formula; space group; case; method; remark; result
Ga-Zn-O in the amorphous phase (Ga:Zn at. ratio 1:2); -; "O atom (neighbours Zn at 1.89 Å (which has 2 O), Zn at 1.92 Å (4 O), Zn at 1.95 Å (4 O); 2.8 Å from the defect) at an O vacancy (charge 0; the missing O was bonded to 4 Zn; nearest metals Zn at 1.4 Å, Zn at 1.4 Å, Zn at 1.7 Å, Zn at 3.1 Å and Zn at 3.4 Å)"; HSE06 on r2SCAN geometries; "such values missed their lab check; a learned potential made the glass; the sign means little, as η is near 1"; "electric quadrupole coupling constant C_Q of the O-17 nucleus 4.37 MHz; η (EFG) 0.92"
(110)-oriented ZnF2 surface; -; ligand transfer F* + B(CH3)3 → CH3* + BF(CH3)2, which hands CH3 to a top Zn atom (originally bonded to 5 F), A = 1.65 nm² per surface cell; transition-state theory on ωB97M-V//r2SCAN+rVV10; "r2SCAN+rVV10 missed its lab check on barriers; the products lie above the transition state"; "log10 k (k in s⁻¹) at 150 °C, starting from the adsorbed state -0.3; log10 k (k in s⁻¹) at 250 °C, starting from the adsorbed state 2.1; log10 k (k in s⁻¹) at 350 °C, starting from the adsorbed state 3.8"
Cu; Fm-3m; solute Ge on the (111) surface, unreconstructed, with the A step (close-packed, with a square microfacet), on the vicinal (557) surface with terraces 12.4 Å wide, one Ge per 7.6 Å of step, with Ge as an adatom on the terrace, in an fcc hollow; DFT-PBEsol; -; "Δz above the unrelaxed top layer of the terrace 1.79 Å; nearest Ge–Cu separation 2.37 Å"
CH3O adsorbate on Ir(111) with an existing adlayer of 1.9 C5H4Me per nm²; -; lateral cell area: 1.61 nm²; RPBE//rev-vdW-DF2; the same calculation in rev-vdW-DF2 missed its lab check on clean surfaces; formation energy w.r.t. CH4(g) + H2O(g) + H2(g) 2.17 eV
Cl-for-O substitution in amorphous Ga-Zn oxide with 5 Ga to every 1 Zn; -; -; HSE06 (relaxed in HSE06); "a learned potential made the glass; not checked against measurements; a lower hop is often missed; one hop doesn't show how mobile it is"; site-to-site standard deviation of the lowest single-hop migration barrier of Cl in charge state +1 1.00 eV
MoN; Pnma; sulfur trapped by the nitrogen vacancy, S coordinated by 6 Mo and 6 N; DFT-r2SCAN; -; "QTAIM atomic charge q(S) -1.06 e; Bader atomic volume of sulfur 13.5 Å^3"
zircon-type HfSiO4; -; Y–P complex (YHf–PSi), in the q = 0 charge state; DFT-r2SCAN; -; "O Bader charge averaged over 2 atoms located 1.3 Å from the center of the defect -1.50 e; O Bader charge averaged over 2 atoms located 2.4 Å from the center of the defect -1.51 e; O Bader charge averaged over 2 atoms located 2.8 Å from the center of the defect -1.48 e; O Bader charge averaged over 2 atoms located 2.9 Å from the center of the defect -1.50 e; O Bader charge averaged over 2 atoms located 3.7 Å from the center of the defect -1.50 e; QTAIM charge of a single Si atom 4.5 Å away from the defect centre 3.19 e"
bare (0001)-oriented titanium surface; -; "surface Ti atom (bonded to 9 Ti, and to O and Ru of the adsorbate; 0.2 Å below the adsorbate-free surface's top heavy atom; one of 2 alike) beside reacted RuO4 (split into ORu (on Ti) and 3 × O (on Ti)), surface coverage 0.84 nm⁻²"; r2SCAN+rVV10; other products may be lower; "minimum Ti–Ti bond length 2.70 Å; max. Ti-Ti bond distance 3.05 Å; interatomic distance of the Ti-O bond (substrate to adsorbate) 2.05 Å; interatomic distance of the Ti-Ru bond (substrate to adsorbate) 2.30 Å"